Simulation summary

compound, symmetry, system, functional, "r2SCAN E_ads(H2, molecular) [eV]"
Ba2CoO4, Pnma, (101) surface, r²SCAN, -0.10
(010) CuCdGaS3 surface, Cm, -, r²SCAN, -0.07
(101) ZrMnGe surface, Pnma, -, r²SCAN, -0.37
Mg2HgCdSe4, I-42m, (102) surface, r²SCAN, -0.12
(110) La3PBr3 surface, I4_132, -, r²SCAN, -0.23
(130) YSc2O4 surface, Cmcm, -, r²SCAN, -0.12
(11-20) TmBiTe3 surface, R3m, -, r²SCAN, -0.24
Y6Se5S, C2/m, (131) surface, r²SCAN, -0.12
(10-10) AlIr2O6 surface, P321, -, r²SCAN, -0.57
tetragonal LaVO4, I41/amd, (101) surface, r²SCAN, -0.10
(010) Sc5GeTe5 surface, C2/m, -, r²SCAN, -0.18
(001) SrCaSi surface, Pnma, -, r²SCAN, -0.08
(310) Cu3Ir4O12 surface, Im-3, -, r²SCAN, -0.47
(010) Ag4CdGe2S7 surface, Cc, -, r²SCAN, -0.07
(21-31) Ho3ScO6 surface, R-3, -, r²SCAN, -0.20
(01-12) Bi6O8S surface, R-3, -, r²SCAN, -0.05
(10-10) PbCu2SiS4 surface, P3_221, -, r²SCAN, -0.17
(110) U2NiC2 surface, I4/mmm, -, r²SCAN, -0.27
(101) TaFeGe surface, Pnma, -, r²SCAN, -0.50
GdFeO3, Pnma, (121) surface, r²SCAN, -0.13
(010) AgMgInSe3 surface, Cm, -, r²SCAN, -0.12
(111) LuGe2 surface, Cmcm, -, r²SCAN, -0.22
Zr3Si, P42/n, (110) surface, r²SCAN, -0.40
(120) Sc20O19 surface, I4/m, -, r²SCAN, -0.22
fluorpyromorphite (Pb5(PO4)3F), -, (0001) facet, r²SCAN, -0.05
(0001) Y9In3N2 surface, P-3m1, -, r²SCAN, -0.18
(100) Ti5TaC3 surface, C2/m, -, r²SCAN, -0.29
(010) Fe3Co7 surface, C2/m, -, r²SCAN, -0.16
B2 YIn, Pm-3m, (110) surface, r²SCAN, -0.22
(100) rock-salt ScN surface, -, -, r²SCAN, -0.07
(110) YMg2Ga4 surface, C2/c, -, r²SCAN, -0.20
(101) HfZrP surface, Pnma, -, r²SCAN, -0.41